DFT results

amorphous SiO2 with a free OH density of 1.4 nm⁻², etch step (*O)Si(OH)3 + H2O(g) + H2O(g) → *OH + H2O(g) + Si(OH)4(g) (H2O breaking the last Si-O back bond, with a second H2O as the proton's relay; once the site has reacted with 2 H2O), scission of the 1.64 Å bond at the Si with starting Si-O bonds of 1.62, 1.63, 1.63 and 1.64 Å, in-plane cell area 1.45 nm²
functional: r²SCAN+rVV10
remark: one patch of a glass that a learned potential made; one site of one small amorphous model; the surface is metastable, as it has a lower form
ΔE_ZPE, adsorbed reactant to TS: -0.06 eV
vibrational zero-point correction to the saddle-point energy relative to the infinitely separated reactants: 0.18 eV
ΔZPE for co-adsorption of both molecules prior to reaction: 0.24 eV
ΔE_ZPE (separated reactants → separated products): 0.01 eV